DFT results

Task: estimate the HSE06 on r2SCAN+rVV10 geometries result for a freestanding (110)-oriented film of rocksalt AlN (Fm-3m, 6 cation layers thick) (without adsorbed species) (remark: this method missed its lab check; the k-mesh can miss a band edge).
Answer: E_vac − E_VBM(bulk) averaged over both surfaces 5.93 eV

Q: What does one-shot HSE06 on r2SCAN+rVV10 orbitals and geometries give for a slab model of the tetragonal ZrO₂ (001) surface (P42/nmc, free-standing, 7 cation layers) (indices in the a, b, c = 3.6, 3.6, 5.2 Å setting, adsorbate-free) (remark: this method missed its lab check; the k-mesh can miss a band edge)?
A: The E_vac − E_VBM(bulk) averaged over both surfaces is 8.86 eV.

Q: What does r2SCAN+rVV10 give for a slab model of the tetragonal ZrO₂ (101) surface (P42/nmc, free-standing, 6 cation layers) (indexed on a 3.6 × 3.6 × 5.2 Å cell, bare, doped with 1 La for Zr and 1 interstitial H per 45 Å² cell, dopants in the middle layers) (remark: not checked against measurements; the k-mesh can miss a band edge)?
A: The E_vac − E_VBM at the surface with the higher E_vac is 7.18 eV, the ionisation energy on the lower-vacuum-level side is 6.85 eV, the EEA on the high-vacuum-level side of the film is 3.11 eV, the electron affinity χ at the face with the lower vacuum level is 2.77 eV and the theoretical bandgap (counting any surface states) is 4.1 eV.

Q: What does one-shot HSE06 on r2SCAN+rVV10 orbitals and geometries give for an m-Hf₀.₅Zr₀.₅O₂ (010) slab in vacuum (P21/c, 3 cation layers) (Hf and Zr alternating from plane to plane, clean and uncapped) (remark: this method missed its lab check; it may have no barrier to the lower form; only metastable; the k-mesh can miss a band edge)?
A: The bulk-referenced ionization potential on the side with the higher vacuum level is 8.60 eV and the E_vac − E_VBM(bulk) on the side with the lower vacuum level is 8.24 eV.

Task: estimate the one-shot HSE06 on r2SCAN+rVV10 orbitals and geometries result for a free-standing (101) film of 6 cation layers cut from rutile (P42/mnm) GeO2 (2×1 cell, with 1 NH3 taken up on each face per 46 Å² cell) (remark: not checked against measurements; sensitive to the arrangement of H; the k-mesh can miss a band edge).
Answer: E_vac − E_VBM averaged over both surfaces 6.84 eV, mean electron affinity of the two faces 3.73 eV and theoretical bandgap (counting any surface states) 3.1 eV

Task: estimate the r2SCAN+rVV10 result for a free-standing (001) film of 6 cation layers cut from polar orthorhombic (Pca21) HfO2 (polar axis c, with 2 × (O added as a peroxide) on each face per 26 Å² cell, faces named by its polarization as cut) (remark: not checked against measurements; the film left that phase as it relaxed, and what it became depends on the search; the k-mesh can miss a band edge).
Answer: ionization energy (IE) of the surface toward which the polarization points 7.70 eV, ionization potential of the negatively polarized surface 7.69 eV, χ (P⁺ surface) 4.21 eV, EA (negative polar face) 4.21 eV and theoretical bandgap (counting any surface states) 3.5 eV

Q: What does r2SCAN+rVV10 give for a free-standing (110) film of 10 cation layers cut from zinc blende (F-43m) ZnO (indexed on a 4.5 × 4.5 × 4.5 Å cell, bare) (remark: the same calculation in HSE06 missed its lab check; the k-mesh can miss a band edge)?
A: The E_vac − E_VBM(bulk) averaged over both surfaces is 6.19 eV.

Q: What does r2SCAN+rVV10 give for a freestanding SnO₂ thin film with (001) surfaces and 4 cation layers derived from the orthorhombic α-PbO₂-type structure (Pbcn) (indices in the a, b, c = 4.7, 5.7, 5.2 Å setting, adsorbate-free) (remark: the same calculation in HSE06 missed its lab check; it may have no barrier to the lower form; only metastable; the k-mesh can miss a band edge)?
A: The bulk-referenced ionization potential on the side with the higher vacuum level is 8.49 eV and the E_vac − E_VBM(bulk) on the side with the lower vacuum level is 8.30 eV.